## Sr2Cd2In6O12Te [Fmm2]
PBEsol results
remark: doubtful: the cell and its end members may not have kept one structure
formation energy referenced to the I-43m phases of Sr4In6O12Te and Cd4In6O12Te: -0.498 meV atom⁻¹